{"compound": "a-GaZnO (Ga:Zn = 5:1)", "system": "O atom (bonded to 2 Ga and 2 Zn; 3.08 Å from the defect) at an O vacancy (charge 0; the missing O was bonded to 3 Ga; nearest metals Ga at 1.2 Å, Ga at 1.7 Å, Ga at 2.6 Å, Ga at 3.1 Å and Ga at 3.1 Å)", "method": "r2SCAN", "remark": "such values missed their lab check; a learned potential made the glass; includes a lasting rearrangement of the glass", "C_Q(¹⁷O) [MHz]": 3.16, "quadrupolar asymmetry parameter ηQ": 0.17}
{"compound": "a-InGaZnO (In:Ga:Zn = 3:2:1)", "system": "O atom (bonded to 3 Ga at 1.87 to 1.90 Å), sample 7, generated by quenching, no defect introduced", "method": "HSE06 on r²SCAN geometries", "remark": "such values missed their lab check; a learned potential made the glass", "C_Q(¹⁷O) [MHz]": 4.81}
{"compound": "a-InGaZnO (In:Ga:Zn = 2:3:1)", "system": "O atom (bonded to 1 In and 3 Ga; 2.95 Å from the defect) at an O vacancy holding two H (charge +2; as one H on metal and a hydroxyl; the missing O was bonded to 1 In, 2 Ga and 1 Zn; nearest metals Ga at 1.8 Å, Ga at 2.3 Å, In at 2.4 Å, Zn at 2.8 Å and Ga at 3.4 Å)", "method": "HSE06 on r²SCAN geometries", "remark": "such values missed their lab check; a learned potential made the glass", "C_Q(¹⁷O) [MHz]": 3.08}
{"compound": "amorphous Ga-Zn oxide (Ga:Zn = 1:2)", "system": "O atom (bonded to 1 Ga and 3 Zn; 2.75 Å from the defect) at an O vacancy (charge +2; the missing O was bonded to 4 Zn; nearest metals Zn at 2.4 Å, Zn at 2.5 Å, Zn at 2.7 Å, Zn at 2.8 Å and Zn at 3.2 Å)", "method": "LAK on r²SCAN geometries", "remark": "such values missed their lab check; a learned potential made the glass", "C_Q(¹⁷O) [MHz]": 2.43}
{"compound": "a-InGaZnO (In:Ga:Zn = 4:1:1)", "system": "O atom (bonded to 2 In and 1 Zn at 1.86 to 2.15 Å), sample 6, generated by quenching, no defect introduced", "method": "r2SCAN", "remark": "such values missed their lab check; a learned potential made the glass", "C_Q(¹⁷O) [MHz]": 4.56, "quadrupolar asymmetry parameter ηQ": 0.45}
{"compound": "amorphous Ga2O3", "system": "O atom (bonded to 3 Ga; 2.49 Å from the defect) at an O vacancy (charge +2; the missing O was bonded to 3 Ga; nearest metals Ga at 1.9 Å, Ga at 2.4 Å, Ga at 2.7 Å, Ga at 3.0 Å and Ga at 3.2 Å)", "method": "r2SCAN", "remark": "such values missed their lab check; a learned potential made the glass", "C_Q(¹⁷O) [MHz]": 6.79, "quadrupolar asymmetry parameter ηQ": 0.37}
{"compound": "a-InGaO (In:Ga = 1:1)", "system": "O atom (bonded to 1 In and 2 Ga; to 2 In and 2 Ga without the defect; 4.00 Å from the defect) at interstitial H (charge -1; as a hydroxyl; nearest metals Ga at 2.6 Å, In at 2.7 Å, In at 2.9 Å, In at 2.9 Å and Ga at 2.9 Å)", "method": "LAK on r²SCAN geometries", "remark": "such values missed their lab check; a learned potential made the glass; metals trap two of the electrons, and in HSE06 such forms are almost never as stable as charge +1", "C_Q(¹⁷O) [MHz]": 3.78}
{"compound": "a-GaZnO (Ga:Zn = 2:1)", "system": "O atom (bonded to 3 Ga at 1.85 to 2.08 Å), sample 3, generated by quenching, no defect introduced", "method": "r2SCAN", "remark": "such values missed their lab check; a learned potential made the glass", "C_Q(¹⁷O) [MHz]": 5.63, "quadrupolar asymmetry parameter ηQ": 0.49}
{"compound": "a-InGaO (In:Ga = 1:2)", "system": "O atom (bonded to 2 In and 1 Ga at 1.84 to 2.13 Å) (the lower in coupling of 2 such), sample 8, generated by quenching, no defect introduced", "method": "r2SCAN", "remark": "such values missed their lab check; a learned potential made the glass", "C_Q(¹⁷O) [MHz]": 5.51, "quadrupolar asymmetry parameter ηQ": 0.18}
{"compound": "a-InGaZnO (In:Ga:Zn = 5:1:6)", "system": "O atom (neighbours Ga at 1.89 Å (which has 4 O), In at 2.16 Å (4 O), In at 2.30 Å (5 O), In at 2.39 Å (5 O); 2.77 Å from the defect) at interstitial H (charge -1; as H on metal; nearest metals Zn at 1.6 Å, In at 2.0 Å, In at 3.3 Å, In at 3.3 Å and Zn at 3.4 Å)", "method": "HSE06 on r²SCAN geometries", "remark": "such values missed their lab check; a learned potential made the glass; usually not the lowest form at this charge", "C_Q(¹⁷O) [MHz]": -3.84, "quadrupolar asymmetry parameter ηQ": 0.78}
{"compound": "a-InZnO (In:Zn = 5:1)", "system": "O atom (bonded to 4 In; 3.94 Å from the defect) at interstitial H (charge -1; as a hydroxyl; nearest metals Zn at 2.4 Å, In at 2.6 Å, In at 2.6 Å, In at 2.7 Å and In at 2.9 Å)", "method": "r2SCAN", "remark": "such values missed their lab check; a learned potential made the glass; metals trap two of the electrons, and in HSE06 such forms are almost never as stable as charge +1; includes a lasting rearrangement of the glass", "C_Q(¹⁷O) [MHz]": 1.97, "quadrupolar asymmetry parameter ηQ": 0.71}
{"compound": "amorphous In-Ga-Zn oxide (In:Ga:Zn = 2:1:3)", "system": "O atom (bonded to 1 In, 1 Ga and 2 Zn at 1.89 to 2.28 Å), defect-free, quenched sample 4", "method": "HSE06 on r²SCAN geometries", "remark": "such values missed their lab check; a learned potential made the glass; the sign means little, as η is near 1", "C_Q(¹⁷O) [MHz]": 2.31}
{"compound": "a-InGaZnO (In:Ga:Zn = 2:1:1)", "system": "O atom (bonded to 2 In and 1 Ga; 2.39 Å from the defect) at an O vacancy (charge +2; the missing O was bonded to 2 Ga and 1 Zn; nearest metals Ga at 1.8 Å, Zn at 1.9 Å, Ga at 2.7 Å, Ga at 2.7 Å and Ga at 3.4 Å)", "method": "LAK on r²SCAN geometries", "remark": "such values missed their lab check; a learned potential made the glass", "C_Q(¹⁷O) [MHz]": 4.64}
{"compound": "amorphous In-Ga-Zn oxide (In:Ga:Zn = 1:3:6)", "system": "O atom (bonded to 1 In, 1 Ga and 1 Zn at 1.83 to 2.06 Å), defect-free, quenched sample 8", "method": "r2SCAN", "remark": "such values missed their lab check; a learned potential made the glass", "C_Q(¹⁷O) [MHz]": 4.36, "quadrupolar asymmetry parameter ηQ": 0.27}
{"compound": "a-InGaZnO (In:Ga:Zn = 1:1:2)", "system": "O atom (bonded to 1 In, 1 Ga and 1 Zn; 3.71 Å from the defect) at interstitial H (charge -1; as a hydroxyl; nearest metals Ga at 2.3 Å, Zn at 2.5 Å, Ga at 2.5 Å, Ga at 2.8 Å and Zn at 3.0 Å)", "method": "LAK on r²SCAN geometries", "remark": "such values missed their lab check; a learned potential made the glass; metals trap two of the electrons, and in HSE06 such forms are almost never as stable as charge +1; includes a lasting rearrangement of the glass; the sign means little, as η is near 1", "C_Q(¹⁷O) [MHz]": 5.25}
{"compound": "a-InGaZnO (In:Ga:Zn = 3:1:1)", "system": "O atom (bonded to 2 In and 1 Zn; 3.80 Å from the defect) at an O vacancy (charge 0; the missing O was bonded to 3 In and 1 Zn; nearest metals In at 1.8 Å, In at 2.1 Å, Zn at 2.4 Å, In at 2.4 Å and Ga at 2.9 Å)", "method": "r2SCAN", "remark": "such values missed their lab check; a learned potential made the glass", "C_Q(¹⁷O) [MHz]": 5.26, "quadrupolar asymmetry parameter ηQ": 0.55}
{"compound": "a-InGaZnO (In:Ga:Zn = 1:2:1)", "system": "O atom (bonded to 1 In and 2 Ga; 3.37 Å from the defect) at interstitial H (charge -1; as H on metal; nearest metals Zn at 1.6 Å, Ga at 1.8 Å, Ga at 2.6 Å, Ga at 3.2 Å and In at 3.2 Å)", "method": "r2SCAN", "remark": "such values missed their lab check; a learned potential made the glass; usually not the lowest form at this charge; includes a lasting rearrangement of the glass", "C_Q(¹⁷O) [MHz]": -4.38, "quadrupolar asymmetry parameter ηQ": 0.46}
{"compound": "a-InGaO (In:Ga = 1:5)", "system": "O atom (bonded to 1 In and 2 Ga; to 3 Ga without the defect; 3.99 Å from the defect) at interstitial H (charge -1; as a hydroxyl; nearest metals Ga at 2.6 Å, Ga at 2.6 Å, Ga at 2.7 Å, Ga at 2.8 Å and Ga at 3.0 Å)", "method": "HSE06 on r²SCAN geometries", "remark": "such values missed their lab check; a learned potential made the glass; metals trap two of the electrons, and in HSE06 such forms are almost never as stable as charge +1; includes a lasting rearrangement of the glass", "C_Q(¹⁷O) [MHz]": 2.48}
{"compound": "am-In2O3", "system": "O atom (bonded to 4 In at 2.14 to 2.29 Å) (the higher in coupling of 2 such), sample 5, generated by quenching, no defect introduced", "method": "HSE06 on r²SCAN geometries", "remark": "such values missed their lab check; a learned potential made the glass", "C_Q(¹⁷O) [MHz]": 2.21}
{"compound": "a-InGaZnO (In:Ga:Zn = 1:3:2)", "system": "O atom (bonded to 1 In, 2 Ga and 1 Zn at 1.83 to 2.52 Å), sample 8, generated by quenching, no defect introduced", "method": "r2SCAN", "remark": "such values missed their lab check; a learned potential made the glass", "C_Q(¹⁷O) [MHz]": -2.21, "quadrupolar asymmetry parameter ηQ": 0.66}
{"compound": "amorphous Ga-Zn oxide (Ga:Zn = 1:5)", "system": "O atom (bonded to 4 Zn; 3.30 Å from the defect) at an O vacancy (charge 0; the missing O was bonded to 1 Ga and 2 Zn; nearest metals Zn at 1.6 Å, Zn at 1.6 Å, Ga at 2.4 Å, Zn at 2.7 Å and Zn at 2.8 Å)", "method": "LAK on r²SCAN geometries", "remark": "such values missed their lab check; a learned potential made the glass", "C_Q(¹⁷O) [MHz]": 2.22}
{"compound": "a-InZnO (In:Zn = 1:2)", "system": "O atom (bonded to 2 In and 2 Zn; 3.25 Å from the defect) at an O vacancy (charge +2; the missing O was bonded to 3 In and 1 Zn; nearest metals In at 2.2 Å, Zn at 2.2 Å, In at 2.5 Å, In at 2.5 Å and Zn at 3.2 Å)", "method": "r2SCAN", "remark": "such values missed their lab check; a learned potential made the glass; includes a lasting rearrangement of the glass", "C_Q(¹⁷O) [MHz]": -3.15, "quadrupolar asymmetry parameter ηQ": 0.60}
{"compound": "a-InGaZnO (In:Ga:Zn = 1:4:1)", "system": "O atom (bonded to 1 In and 2 Ga; 2.85 Å from the defect) at interstitial H (charge -1; as a hydroxyl; nearest metals Ga at 2.4 Å, Zn at 2.5 Å, Ga at 2.8 Å, In at 2.8 Å and Zn at 3.0 Å)", "method": "HSE06 on r²SCAN geometries", "remark": "such values missed their lab check; a learned potential made the glass; metals trap two of the electrons, and in HSE06 such forms are almost never as stable as charge +1", "C_Q(¹⁷O) [MHz]": 5.90}
{"compound": "a-InGaZnO (In:Ga:Zn = 10:1:1)", "system": "O atom (bonded to 3 In at 2.06 to 2.11 Å), sample 7, generated by quenching, no defect introduced", "method": "HSE06 on r²SCAN geometries", "remark": "such values missed their lab check; a learned potential made the glass", "C_Q(¹⁷O) [MHz]": 3.59}